When InAlP2 (P-4m2) with Ge on 6.25% of the P sites (1.4×10²¹ cm⁻³) (ordered alloy, periodic array of neutral dopants, at the undoped r2SCAN lattice, no spin-orbit coupling) is calculated with HSE06 on r2SCAN geometries (remark: not checked against measurements; its carriers are neither clearly free nor bound), the energy of the conduction valley at 0.21 along Γ→Z above the CBM, undoped host is 0.136 eV, the change on doping in the energy of the conduction valley at 0.21 of the way from Γ to Z relative to the band edge is 0.012 eV, the height of the R conduction valley above the conduction band minimum, undoped host is 0.327 eV and the Δ(E$_{R}$ − E$_{CBM}$) of the conduction valley at R on doping is 0.010 eV.